DFT results

Ti1 V5 (C2/m), Sc_Ti defect, 1-in-4 replacement
functional: r2SCAN
density of states within about 0.4 eV of the Fermi level: 1.475 states/eV per atom

Ca1 Cu1 La1 Pd1 (F4̄3m), Ba_La defect, 1-in-8 replacement
functional: r2SCAN
density of states within about 0.4 eV of the Fermi level: 0.609 states/eV per atom

Ag5 Pt4 (I4/mmm), Pt_Ag⁰ defect (next to 6 Ag and 6 Pt), 27 atoms per supercell
functional: optB88-vdW
density of states within about 0.4 eV of the Fermi level: 0.762 states/eV per atom

C4 Mo1 W3 (P6̄m2)
functional: HSE06
density of states within about 0.4 eV of the Fermi level: 0.120 states/eV per atom

Pt2 Se4 Te2 V1 (C2/m), neutral antisite vanadium on the tellurium sublattice, 27 atoms per supercell
functional: optB88-vdW
density of states within about 0.4 eV of the Fermi level: 0.570 states/eV per atom
spin polarisation near the Fermi level: 57.38 %
net spin moment of the cell: 7.165 μB
largest spin moment on one atom: 2.276 μB

Ir3Ge (I4/mcm)
functional: MS0
density of states within about 0.4 eV of the Fermi level: 0.595 states/eV per atom

Au1 La2 Mg4 Pd1 (Amm2)
functional: r²SCAN+SOC
density of states within about 0.4 eV of the Fermi level: 0.572 states/eV per atom

P2 S3 Sn1 Y6 (P1̄)
functional: optPBE-vdW
density of states within about 0.4 eV of the Fermi level: 0.314 states/eV per atom

niobium(IV) selenide (NbSe₂) (P6₃/mmc)
functional: HSE12s+SOC
density of states within about 0.4 eV of the Fermi level: 0.529 states/eV per atom

Zn3Ga5 (R-3m), Ag substituting for Zn, 1 in 12
functional: HSE12s
remark: doubtful
density of states within about 0.4 eV of the Fermi level: 0.314 states/eV per atom

Nb1 Pt2 (Immm), Cd_Pt defect, 1-in-18 replacement
functional: HSE06
density of states within about 0.4 eV of the Fermi level: 0.410 states/eV per atom

As4 Ir1 Ni3 Y2 (P4̄m2), Pb_As defect (site 1 of 3), 1-in-16 replacement
functional: r2SCAN
density of states within about 0.4 eV of the Fermi level: 0.496 states/eV per atom

tetra-auricupride (AuCu), Sb_Au defect, 1-in-16 replacement
functional: r2SCAN
density of states within about 0.4 eV of the Fermi level: 0.280 states/eV per atom

diindium selenide (In₂Se) (P6₃/mmc), V_In⁰ defect, 24 atoms per supercell
functional: rMS-RPBEl
density of states within about 0.4 eV of the Fermi level: 0.219 states/eV per atom

Al1 Co2 Si2 (P3̄m1), Ir_Co defect, 1-in-18 replacement
functional: r²SCAN+rVV10
density of states within about 0.4 eV of the Fermi level: 0.315 states/eV per atom

Mg2 Pd2 Pt3 (C2/m)
functional: MGGAC
density of states within about 0.4 eV of the Fermi level: 0.558 states/eV per atom

Ta2Pt9Al (P4/mmm), Nb substituting for Ta, 1 in 4
functional: r²SCAN+D3(BJ)
density of states within about 0.4 eV of the Fermi level: 0.596 states/eV per atom

F6 Tl2 V1 (Fm3̄m)
functional: SCAN
density of states within about 0.4 eV of the Fermi level: 0.462 states/eV per atom
spin polarisation near the Fermi level: 100 %
largest spin moment on one atom: 1.009 μB

Pd5 Si1 Y1 (P4/mmm), Au_Pd defect (12-fold site), 1-in-20 replacement
functional: r²SCAN+rVV10
density of states within about 0.4 eV of the Fermi level: 0.182 states/eV per atom

W2NiB2 (Immm), S substituting for B, 1 in 14
functional: PBEsol
density of states within about 0.4 eV of the Fermi level: 0.337 states/eV per atom

Hf1 Mo1 Si4 (P4/mmm), V_Si⁰ defect (9-fold site), 24 atoms per supercell
functional: r2SCAN
density of states within about 0.4 eV of the Fermi level: 0.347 states/eV per atom

Ca5 Sr3 (R3̄m)
functional: HSE06
density of states within about 0.4 eV of the Fermi level: 0.911 states/eV per atom

S8 Sn3 Ta1 (C2/m)
functional: r²SCAN+D3(BJ)
density of states within about 0.4 eV of the Fermi level: 0.171 states/eV per atom

Ge2 Ti3 Zr1 (I4mm), V_Zr⁰ defect, 30 atoms per supercell
functional: HSE06
density of states within about 0.4 eV of the Fermi level: 0.814 states/eV per atom

Au3InSbBi (P21/m)
functional: PBEsol
density of states within about 0.4 eV of the Fermi level: 0.427 states/eV per atom

Ge1 N1 Ti2 (R3̄m), V_Ti⁰ defect, 28 atoms per supercell
functional: PBEsol
density of states within about 0.4 eV of the Fermi level: 0.577 states/eV per atom

Bi3 Sr2 (C2/m), Ge_Bi defect (9-fold site), 1-in-15 replacement
functional: r2SCAN
density of states within about 0.4 eV of the Fermi level: 0.377 states/eV per atom

Au1 In2 La3 Mg1 Pt2 (Amm2), Ag_In defect, 1-in-8 replacement
functional: PBEsol
density of states within about 0.4 eV of the Fermi level: 0.637 states/eV per atom

Hf3PdNiSi3 (Amm2), neutral Hf vacancy (next to 6 Hf, 4 Ni and 5 Si), 48-atom cell
functional: r²SCAN+SOC
density of states within about 0.4 eV of the Fermi level: 0.418 states/eV per atom

L12 MnPt3 (Pm-3m), Li substituting for Mn, 1 in 8
functional: PBEsol
density of states within about 0.4 eV of the Fermi level: 0.833 states/eV per atom
spin polarisation near the Fermi level: 32.43 %
net spin moment of the cell: 28.62 μB
largest spin moment on one atom: 3.760 μB

Ga2 In1 Zr2 (P4/mbm), Si_Ga defect, x_Si = 25%
functional: r²SCAN+SOC
density of states within about 0.4 eV of the Fermi level: 0.548 states/eV per atom

Ga1 Se4 Ta4 Te4 (F4̄3m), Ge_Ga defect, 1-in-4 replacement
functional: HSE06
density of states within about 0.4 eV of the Fermi level: 0.508 states/eV per atom